First-principles data

Compound; Symmetry; Case; experiment; Theory; Remark; Result
W3AgO8; C2/m; -; -; DFT-LDA; -; density of states within about 0.4 eV of the Fermi level 0.310 states/eV per atom
MoO6Y3; R-3; +3% (10-10) biaxial strain; -; DFT-LDA; doubtful: a missing or small moment may come from starting with too little spin, or none; density of states within about 0.4 eV of the Fermi level 0.583 states/eV per atom
GeMo2Si3V4Zr2; C2; in the unit cell of Zr2Ta4Mo2Si3Ge; -; N12; -; density of states within about 0.4 eV of the Fermi level 1.087 states/eV per atom
Ag3GeS4; Pmn21; +1% [001] uniaxial strain; -; DFT (PBEsol); -; "density of states within about 0.4 eV of the Fermi level 0.552 states/eV per atom; energy relative to the unstrained cell 0.445 meV/atom; uniaxial stress, positive in tension 0.696 GPa"
Ni9Pd2Pt; P4/mmm; in the unit cell of Fe2PtNi9; -; LDA (VWN); -; "density of states within about 0.4 eV of the Fermi level 1.550 states/eV per atom; spin polarisation near the Fermi level -45.36 %; largest spin moment on one atom 0.646 μB"
TiSn2Pt2Se10; C2/m; -; -; OFR2; -; density of states within about 0.4 eV of the Fermi level 0.175 states/eV per atom
Ir2Rh4Al3Ga3; Pmmm; +2.4% uniaxial strain along [100]; -; r²SCAN+SOC; doubtful: the average over energy may be far from the value at the Fermi level itself, and can even change the other way; density of states within about 0.4 eV of the Fermi level 0.313 states/eV per atom
spinel Cr2CuTe4; -; parallel (FM) spin order; Cr2CuTe4 (spinel, Fd-3m): ordered moment = 1.982 μB (for Cr, 298 K, B site); r2SCAN meta-GGA; -; "density of states within about 0.4 eV of the Fermi level 0.267 states/eV per atom; spin polarisation near the Fermi level 31.33 %; largest spin moment on one atom 2.893 μB"
AlGdPd; Pnma; -; -; HSE06 hybrid DFT; -; "density of states within about 0.4 eV of the Fermi level 0.389 states/eV per atom; spin polarisation near the Fermi level 24.95 %; largest spin moment on one atom 7.129 μB"
Hf4NbFe5; P4/mmm; spins ferromagnetic; -; DFT (PBEsol); -; "density of states within about 0.4 eV of the Fermi level 0.672 states/eV per atom; spin polarisation near the Fermi level 27.46 %; largest spin moment on one atom 0.661 μB"
TiNiPt2AlGa; Pmm2; Pmm2 order with 100% unlike pairs; -; r²SCAN+rVV10; -; density of states within about 0.4 eV of the Fermi level 0.619 states/eV per atom
Cu2O6Sn3Zn; P4mm; -; -; r2SCAN meta-GGA; -; density of states within about 0.4 eV of the Fermi level 0.233 states/eV per atom